Calculated properties

Calculations on a neutral Ag vacancy in AgCuS in Cmcm (Ag-rich) with r2SCAN meta-GGA yield a formation energy of -0.34 eV.

Calculations on orthorhombic CrTeBr in Pmmn with r²SCAN+rVV10 yield a ρ of 5.44 g/cc, an energy relative to competing phases of 27 meV atom⁻¹, a cohesive energy per atom of 3.29 eV per atom and a D(EF) of 0.17 per eV per atom.